Computed values

| crystal | space group | system | method | remark | result |
|---|---|---|---|---|---|
| In4Ga3AlSe8 (indium gallium aluminum selenide) | P-42m | - | r2SCAN+rVV10 | - | D(E) averaged from about 0.4 eV below to about 0.4 eV above EF 0.102 states/eV per atom |
| Ti3Sn | I4/mmm | Mg substituting for Ti (site 1 of 2), 1 in 27 | PBEsol | - | D(E) averaged from about 0.4 eV below to about 0.4 eV above EF 1.173 states/eV per atom |
| RbAmO2F2 (11-20) | R-3m | 8.5 Å thin film | HSE12s | doubtful: it includes the strain energy of another functional's geometry | γ_surf 0.34 J m⁻² |
| infinite-layer CaCuO2 | - | Zn incorporated on the Cu sublattice, 1 out of 8 | PBEsol | - | substitutional energy -0.93 eV |